formula & space group & system & functional & electron work function [eV] \\
\hline
(110)-oriented tetragonal Nb3Au2 surface & I4/mmm, tetragonal & 7.2 Å thick film & vdW-DF2 & 4.90 \\